Calculated properties

compound & space group & case & method & remark & ionization potential [eV] \\
\hline
HgZnSeTe & Pmn21 & (100) surface, 4.3 Å film & LDA & - & 5.50 \\
IO3Rb & Pmn2_1 & (100)-oriented surface, 12.6-Å-thick slab & LDA & - & 6.18 \\
MgTe & - & (010) thin film, about 14 Å thick, with selenium in place of the outermost tellurium & LDA & - & 5.79 \\
AgBaNaSe4Sn & I-4 & (100)-oriented surface, 7.4-Å-thick slab & r2SCAN+SOC & - & 5.64 \\
KGeTe3 & P-1 & (001) surface, 13.0 Å film & HSEsol+SOC & - & 4.08 \\
In3ScSe6Y2 & C2/m & (010)-oriented surface, 6.0-Å-thick slab & LDA & - & 4.10 \\
Mg8SiSn3 & - & (111) film, about 12 Å thick & r²SCAN & - & 3.41 \\
Ca2I6Mn & - & two-dimensional (2D) nanosheet & GGA-PBEsol & - & 5.88 \\
RbMgCrBr6 & - & (11-20) film, about 10 Å thick, with I for the outermost Br & WC & - & 5.92 \\
Sn2PtS4Se2 & - & sheet & SCAN+rVV10 & doubtful & 6.29 \\
RuSe4W2 & P-1 & (100)-oriented surface, 13.1-Å-thick slab & r²SCAN & - & 5.01 \\
Cd2Pb2S3Te & Cm & (010)-oriented surface, 8.2-Å-thick slab & GGA-PBEsol & - & 4.95 \\
AuGaSe2 & Pna21 & (010) surface, 4.3 Å film & LDA & - & 6.02 \\
KUF6 & R-3 & (11-20) surface, 7.7 Å film & HSE & - & 8.81 \\
Br6Ca2Mn & C2/m & two-dimensional (2D) nanosheet, 2 layers thick & optPBE-vdW & - & 6.44 \\
Hg2SSe & I-42d & (110)-oriented surface, 6.4-Å-thick slab & TASK & - & 5.59 \\
AgGaOS & P21/c & (001) surface, 5.8 Å film & r²SCAN & - & 6.26 \\
Ge2Lu2O7 & C2/m & (110)-oriented surface, 16.1-Å-thick slab & HSE & - & 7.92 \\
AlIn4PSb4 & Imm2 & (100)-oriented surface, 8.9-Å-thick slab & HLE17 & - & 5.84 \\
SbSe3Si & - & neutral Se vacancy in a sheet, 30-atom host supercell & GGA-PBEsol & - & 5.17 \\
AgBaFS & P4/nmm & (100)-oriented surface, 16.8-Å-thick slab & r2SCAN+SOC & - & 4.08 \\
BeCu2I4 & I-42m & (101)-oriented surface, 10.5-Å-thick slab & WC & - & 5.33 \\
CaO2 & Pna2_1 & (100)-oriented surface, 14.0-Å-thick slab & r²SCAN & - & 4.31 \\
Cl6CsV & C2/m & (010)-oriented surface, 6.9-Å-thick slab & r²SCAN & - & 7.38 \\